Calculations on Sn2PtSe2S4 [Cm] with rev-vdW-DF2 yield a ΔH_mix relative to Sn2PtS6 (C2/m) and Sn2PtSe6 (C2/m) of 15.42 meV/atom.